| crystal | case | method | remark | result |
|---|---|---|---|---|
| In-Ga-Zn oxide (amorphous, 1:3:6 metal atomic ratio) | Zn atom (neighbours O at 1.98, 2.02 and 2.03 Å; H at 1.69 Å; nearest metal Zn at 2.86 Å; 1.69 Å from the defect) at an O vacancy holding one H (charge -1; as H on metal; the missing O was bonded to 1 Ga and 3 Zn; nearest metals Zn at 1.5 Å, Ga at 1.7 Å, Zn at 2.0 Å, Zn at 2.3 Å and Ga at 3.5 Å) | LAK ΔSCF on r²SCAN geometries | not checked against measurements; a learned potential made the glass; metals trap two of the electrons, and in HSE06 such forms are almost never as stable as charge +1; without the cell's charged background, about 0.2 eV higher per unit of positive charge | Zn 2p core-level binding energy shift relative to the Zn average in the defect-free film 0.42 eV |
| amorphous Ga-Zn oxide (Ga:Zn = 1:1) | Zn atom (neighbours O at 1.96, 1.97, 2.04 and 2.05 Å; nearest metal Zn at 2.65 Å; 3.93 Å from the defect) at an O vacancy (charge +2; the missing O was bonded to 2 Ga and 1 Zn; nearest metals Ga at 3.0 Å, Zn at 3.0 Å, Ga at 3.0 Å, Ga at 3.0 Å and Ga at 3.7 Å) | r²SCAN ΔSCF | not checked against measurements; a learned potential made the glass; includes a lasting rearrangement of the glass; without the cell's charged background, about 0.2 eV higher per unit of positive charge | Zn 2p core-level binding energy shift relative to the Zn average in the defect-free film 0.15 eV |
| a-InZnO (In:Zn = 1:5) | nearest metal to an H on metal at an O vacancy holding one H (charge +1) | LAK ΔSCF on r²SCAN geometries | not checked against measurements; a learned potential made the glass; without the cell's charged background, about 0.2 eV higher per unit of positive charge; some sites include a lasting rearrangement of the glass | Zn 2p BE shift vs. the defect-free film's Zn mean (average of 18 Zn sites) 0.28 eV; Zn 2p BE shift vs. the defect-free film's Zn mean (lowest of 18 Zn sites) -0.08 eV; highest Zn 2p core-level shift among 18 Zn sites, relative to the mean Zn 2p binding energy of the defect-free film 0.66 eV |
| a-InZnO (In:Zn = 1:2) | Zn atom (with a share of the trapped electrons; neighbours O at 1.87, 2.04 and 2.07 Å; nearest metal Zn at 2.41 Å; 1.91 Å from the defect) at an O vacancy with one H 2.9 Å away (charge -1; as H on metal; the missing O was bonded to 1 In and 3 Zn; the metals nearest to the vacant site are Zn at 1.5 Å, Zn at 1.6 Å, Zn at 1.9 Å, In at 2.7 Å and In at 2.9 Å) | LAK ΔSCF on r²SCAN geometries | not checked against measurements; a learned potential made the glass; metals trap two of the electrons, and in HSE06 such forms are almost never as stable as charge +1; without the cell's charged background, about 0.2 eV higher per unit of positive charge | Zn 2p core-level binding energy shift relative to the Zn average in the defect-free film 0.13 eV |